Calculated properties

r²SCAN run on trigonal Cs2Li4O6Re (#164) finished: volume = 13.2 Å³/atom
PET-MAD-S 1.6+D3(BJ) (machine-learned potential) run on CCl3F3Si (C2/m), at 1.5 GPa finished: lowest optical phonon at the zone centre (negative if imaginary) = 15.97 cm⁻¹
rMGGAC run on tetragonal CCrFe2Sn (#123) (remark: doubtful) finished: density of states within about 0.2 eV of the Fermi level = 0.625 states/eV per atom, spin polarisation near the Fermi level = -28.83 %, largest spin moment on one atom = 2.649 μB
MACE-MPA-0 (machine-learned potential) run on CrNbN2 (Cm) finished: energy of formation = -0.73 eV/atom
PET-OMat-S (machine-learned potential) run on cubic Hg3La3Sb4 (#220) finished: energy of formation = -0.62 eV/atom
PET-OMAD-S (machine-learned potential) run on tetragonal Hf3Sb4 (#139) finished: volume = 22.3 Å³/atom
PET-OMAD-S (machine-learned potential) run on Mg3Zn3S5Se (P1), +2.4% uniaxial strain along [100] finished: energy relative to the unstrained cell = 2.296 meV/atom, uniaxial stress, positive in tension = 1.476 GPa
MACE-MPA-0 (machine-learned potential) run on trigonal GaIn5P3Sb3 (#156) finished: lowest optical phonon at the zone centre (negative if imaginary) = 22.74 cm⁻¹
PBE0@PBE run on MgMoN2 (P63/mmc), -1.5% biaxial strain in the (0001) plane finished: computed smallest direct gap = 3.122 eV
HSE run on monoclinic BiNa2S2ScSe2 (#10) finished: computed smallest direct gap = 2.688 eV, hole mass (harmonic mean over directions) = 0.417 m_e
HSE06+D3(BJ) run on trigonal NbS5Te3W3 (#156) finished: computed band gap = 0.00 eV
GGA-PBEsol run on Ti2Rh (I4/mmm), at 2.5 GPa finished: density of states within about 0.2 eV of the Fermi level = 0.461 states/eV per atom, mean Fermi velocity = 4.238 10⁵ m/s
GGA-PBEsol run on TiCo4Ga3 (Pmmm) finished: energy of formation = -0.41 eV/atom
GGA-PBEsol run on orthorhombic IrNi5 (#65) finished: largest spin moment on one atom = 0.550 μB
HSE run on trigonal Nb10Pb7 (#162) finished: lowest optical phonon at the zone centre (negative if imaginary) = 45.16 cm⁻¹
GGA-PBEsol run on trigonal Hg5Se4Te4Zn3 (#156), Cm-ordered, unlike-pair fraction 50% finished: elastic Debye temperature = 164.0 K